DFT results

According to r²SCAN, monoclinic Rh-Co-Ru-Ni compound Rh₂CoRu₅Ni₄ in #8 (remark: doubtful: the reference from which the result counts may be unsound) has an energy of mixing from RhCo3Ni2 and RhRu3Ni2 in the Amm2 structure of 18.43 meV/atom.
According to r²SCAN, RhCoRu2Ni2 in Cm (remark: doubtful: the reference from which the result counts may be unsound) has an energy of mixing from RhCo3Ni2 and RhRu3Ni2 in the Amm2 structure of 31.10 meV/atom.